- CuMgF₃ [Pm3̄m]: vdW-DF-cx mean density of states in a window of roughly ±0.4 eV centred on E_F 2.064 states/eV per atom